gaseous V(NEtMe)2, name: bis(ethylmethylamido)vanadium | ωB97M-V without VV10//ωB97X-D3(BJ) | electric dipole moment: 0.04 D
gaseous W(SiH3O)(OH)Cl2 | ωB97X-D3(BJ) | electric dipole moment: 2.24 D